formula; space group; method; maximum p-type thermoelectric figure of merit at 600 K (κL scaled from 300 K)
AgZn2InTe4; I-42m; derived from AMSET without the carriers' screening of phonons (r2SCAN's bands fitted to HSE06's, with spin-orbit coupling), and from the phonons' Boltzmann equation (r2SCAN); 0.408
HgCd3Te4; P-43m; derived from AMSET without the carriers' screening of phonons (r2SCAN's bands fitted to HSE06's, with spin-orbit coupling), and from the phonons' Boltzmann equation (r2SCAN+rVV10); 0.721
wurtzstannite copper zinc silicon selenide; -; derived from AMSET without the carriers' screening of phonons (r2SCAN's bands fitted to HSE06's, with spin-orbit coupling), and from the phonons' Boltzmann equation (r2SCAN); 0.186
ternary skutterudite Rh₂Ge₃S₃; -; derived from AMSET without the carriers' screening of phonons (r2SCAN's bands fitted to HSE06's, with spin-orbit coupling), and from the phonons' Boltzmann equation (r2SCAN); 0.097
Al2BiP; I-42d; derived from AMSET without the carriers' screening of phonons (r2SCAN's bands fitted to HSE06's, with spin-orbit coupling), and from the phonons' Boltzmann equation (r2SCAN+rVV10); 0.133
wurtzite gallium(III) phosphide; P6₃mc, #186; derived from AMSET without the carriers' screening of phonons (r2SCAN's bands fitted to HSE06's, with spin-orbit coupling), and from the phonons' Boltzmann equation (r2SCAN+rVV10); 0.0352
silicon monosulfide (SiS); Cmc2₁, #36; derived from AMSET without the carriers' screening of phonons (r2SCAN's bands fitted to HSE06's, with spin-orbit coupling), and from the phonons' Boltzmann equation (r2SCAN+rVV10); 0.093
AlInCu₂TeS₃; P1, #1; derived from AMSET without the carriers' screening of phonons (r2SCAN's bands fitted to HSE06's, with spin-orbit coupling), and from the phonons' Boltzmann equation (r2SCAN); 0.334